GAM run on Zr₅BN₄ (I4/m, #87), Ti dopant on a Zr site (Ti_Zr) (next to 1 B and 5 N), 1/15 substitution finished: density of states within about 0.4 eV of the Fermi level = 0.294 states/eV per atom
SOGGA run on Rh₂Ni₃ (Immm, #71), (001) face, t_film = 12.8 Å (remark: doubtful: it includes the strain energy of another functional's geometry) finished: surface energy = 2.61 J/m²
HSE06 run on Mg₄Ce₂PtCu (Amm2, #38) finished: net moment = 0.28 μB per atom
r2SCAN+D3(BJ)-ATM run on Cu₃SbSe₄ (I-42m, #121), Na dopant on a Sb site (Na_Sb), 1/4 substitution finished: substitution energy = -0.27 eV
r2SCAN run on RhCo₄Pt₃ (C2/m, #12), (010) face, t_film = 5.3 Å finished: work function = 4.78 eV
r2SCAN run on MgTi₄N₅ (Immm, #71), neutral antisite Ti on the Mg sublattice (Ti_Mg), 50-atom simulation cell finished: mean outward shift of the defect site's first shell of neighbours = -0.036 Å, largest shift of a host atom = 0.053 Å
r2SCAN+D3(BJ)-ATM run on RuRh₄Al₅ (P4/mmm, #123), Pd dopant on a Ru site (Pd_Ru), 1/4 substitution finished: density of states within about 0.4 eV of the Fermi level = 0.211 states/eV per atom
PBEsol run on BaCaZn (I4mm) finished: elastic constant C13 = 12.76 GPa, elastic constant C33 = 30.73 GPa, elastic constant C44 = 13.11 GPa, Poisson's ratio (Hill average) = 0.229, longitudinal speed of sound in a polycrystal = 3.113 km/s, transverse speed of sound in a polycrystal = 1.847 km/s
r2SCAN run on Ti₂VRuO₆ (R3, #146), neutral antisite Ti on the Ru sublattice (Ti_Ru), 40-atom simulation cell finished: mean outward shift of the defect site's first shell of neighbours = -0.064 Å, largest shift of a host atom = 0.077 Å
SevenNet-0 (machine-learned potential) run on Cs₂SrSnGeSe₄ (Cm, #8) finished: highest zone-centre vibration of the computed cell = 202.5 cm⁻¹, energy of mixing from Cs2SrSn2Se4 and Cs2SrGe2Se4 in the C2/m structure = 2.446 meV/atom
r2SCAN+rVV10 run on HfZrTa₂Se₈ (Cm, #8), Br dopant on a Se site (Br_Se) (site 6 of 8), 1/16 substitution finished: density of states within about 0.4 eV of the Fermi level = 0.354 states/eV per atom
r2SCAN run on SrMoNiP₂ (I-4m2, #119), neutral native Ni interstitial (Niᵢ), 25-atom simulation cell finished: density of states within about 0.4 eV of the Fermi level = 0.487 states/eV per atom
PBEsol run on CaIrFeGe₂ (I-4m2, #119), Zn dopant on a Fe site (Zn_Fe), 1/5 substitution finished: density of states within about 0.4 eV of the Fermi level = 0.626 states/eV per atom, net spin moment of the cell = 0.000 μB, largest spin moment on one atom = 0.000 μB
PBEsol+DMFT run on Co₂AlSi (P4/mmm, #123) finished: largest lasting moment of a d shell in the paramagnet = 0.143 μB, largest instantaneous moment of a d shell = 1.315 μB, mass enhancement of the quasiparticles = 1.324
PBEsol run on Pd₃Ge₄ (R-3m, #166), (11-20) face, t_film = 9.8 Å finished: surface energy = 1.05 J/m²
PBEsol run on PuRh₃ (Pm-3m, #221), Sn dopant on a Rh site (Sn_Rh), 1/24 substitution finished: lattice constant a = 3.992 Å, mean distance from the doped site to its 12 nearest neighbours = 2.866 Å, change in volume per atom = 4.397 %